{"compound": "bcc Mo(110) / 7.5 N atoms per nm² / CsCl-type NiAl(110) junction", "system": "listed from the bottom up, matched at 9:6 surface cells, strained by up to 2.5%, each crystal's close-packed rows turned from the last one's by 16°", "method": "RPBE", "remark": "the same calculation in r2SCAN missed its lab check; an idealized interface; the parted faces rebuild; a lower structure may exist", "work of separation (at the weakest cut) [J/m²]": 1.67}
{"compound": "gaseous Se(NCO)2", "system": "name: bis(isocyanato)selenium", "method": "r²SCAN-D4//ωB97X-D3(BJ)", "remark": "not checked against measurements", "vertical ionization energy [eV]": 8.98, "adiabatic ionization energy [eV]": 8.59, "vertical electron affinity [eV]": 0.42, "adiabatic electron affinity [eV]": 2.38, "anion vertical detachment energy [eV]": 3.56}
{"compound": "Si0.5Ge0.5(100)-(2×1), with one Cl on each dimer atom, after adsorbing 19.6 O per nm²", "system": "reaction H2O(g) → O(surface) + H2(g), 1.23 nm² cell", "method": "HSE06//r²SCAN+rVV10", "remark": "r2SCAN+rVV10 missed its lab check on metals; a rebuilt layer, which a real surface needn't reach; one random arrangement of the alloy", "mean reaction energy (from zero up to this coverage) [eV]": -1.10}
{"compound": "8-formula-unit perovskite SrTiO₃ cell containing 1 Zn and 2 Nb in place of Ti atoms", "system": "lowest arrangement found, stress-free, space group P1", "method": "r²SCAN+rVV10", "remark": "not checked against measurements; functionals give different space groups", "mean bond length of Sr [Å]": 2.735, "shortest bond of Sr [Å]": 2.550, "effective coordination number of Sr": 10.9, "largest displacement of Sr from its ideal site [Å]": 0.11, "mean bond length of Zn [Å]": 2.064, "shortest bond of Zn [Å]": 2.051}
{"compound": "Al3Sc", "space_group": "Pm-3m", "system": "free-standing 0.55 nm diameter [110] nanowire, 8 atoms per repeat, as Al6Sc2", "method": "r2SCAN", "remark": "this method missed its lab check on elements' work functions", "work function [eV]": 3.47}
{"compound": "Si(100)-(2×1), with one NH2 and one H on each dimer, and every NH2 on the same side of the row", "system": "recoil ejection of H from the surface, kick along the outward normal to the H atom, which has 1 H-N bond to the surface and is outermost, 1.18 nm² cell at 0 K, one trajectory after a recoil of 5.447 eV", "method": "r²SCAN molecular dynamics", "force pulling the H back (at 1.76 fs) [eV/Å]": 4.96, "force pulling the H back (at 4.1 fs) [eV/Å]": 4.28, "force pulling the H back (at 8.45 fs) [eV/Å]": 0.44, "force pulling the H back (at 14.72 fs) [eV/Å]": 0.02, "force pulling the H back (at 21.06 fs) [eV/Å]": 0.03}
{"compound": "an O vacancy near the interface of orthorhombic Hf0.5Zr0.5O2(100) on amorphous SiO2", "system": "5.0 Å into the amorphous SiO2 from interface 1, total charge 0, reaction: Si-Si + a free H atom → Si• + H-Si, or a bridge of H", "method": "HISS", "remark": "one path at one site in one model; may include a change elsewhere in the stack; not checked against measurements", "forward barrier [eV]": 0.05, "reverse barrier [eV]": 1.41, "reaction energy (final less initial state) [eV]": -1.36}
{"compound": "bare TiN(100)", "system": "reaction SiMe3(NHSiMe3) → hmds* + H* (by N-H scission, with the H going to the surface's N; SiMe3(NHSiMe3) = hexamethyldisilazane), 1.16 nm² cell, gas at 10 Pa", "method": "transition-state theory on optB88-vdW//r²SCAN+rVV10", "remark": "r2SCAN+rVV10 missed its lab check on sticking probabilities; the product can fall back, so it assumes a further step that takes 1 s; with estimated vibrations", "log10 of the net rate per site in s⁻¹, ignoring competing reactions (150 °C)": -10.1, "log10 of the net rate per site in s⁻¹, ignoring competing reactions (250 °C)": -10.8, "log10 of the net rate per site in s⁻¹, ignoring competing reactions (350 °C)": -11.2, "log10 of the net rate per site in s⁻¹, ignoring competing reactions (450 °C)": -11.5}
{"compound": "adsorbed SiO on Ru(101̄1)", "method": "optB88-vdW//rev-vdW-DF2", "remark": "the same calculation in rev-vdW-DF2 missed its lab check", "adsorption energy (negative if bound) [eV]": -3.34, "formation energy (against H2O(g), SiH4(g) and H2(g)) [eV]": -2.12}
{"compound": "the reactant complex of the gas-phase protolysis Al(CH3)2Cl + HCOOH → Al(HCOO)(CH3)Cl + CH4", "system": "singlet", "method": "ωB97X-D3(BJ)", "entropy at 298 K and 1 bar relative to the separated reactants [J/(mol K)]": -174.3, "Cl-H distance (additional bond between the two reactants) [Å]": 1.98, "Cl-H Mayer bond order (additional bond between the two reactants)": 0.20, "total Hirshfeld charge on the first reactant's atoms [e]": -0.20}
{"compound": "As dangling bond (backed by one Al, one Ga and one In) with added Cl near the interface of Al2O3 on As-terminated In0.5Ga0.5As(001)", "system": "0.8 Å into the In0.5Ga0.5As from interface 2, the lower As-terminated (001) face of In0.5Ga0.5As against Al2O3", "method": "TASK", "remark": "one site in one model; one charge is only metastable; a lower structure may be missing; the passivant doesn't stay bonded at the defect; the defect moves or rebonds away from this site; a nearby site is lower; a lower state of another sort isn't counted; the same calculation in HSE06 missed its lab check", "transition level above valence band of In0.5Ga0.5As (0/-1) [eV]": -0.82}
{"compound": "an isolated pair of neutral Ru and Bi atoms", "system": "lowest electronic state found, head-on collision, by centre-of-mass energy", "method": "scalar-relativistic ωB97M-V", "remark": "not checked against measurements; lacks spin-orbit coupling, which matters here", "distance of closest approach (at 1 eV) [Å]": 2.034, "distance of closest approach (at 3 eV) [Å]": 1.939, "distance of closest approach (at 10 eV) [Å]": 1.767, "distance of closest approach (at 30 eV) [Å]": 1.547, "distance of closest approach (at 100 eV) [Å]": 1.270}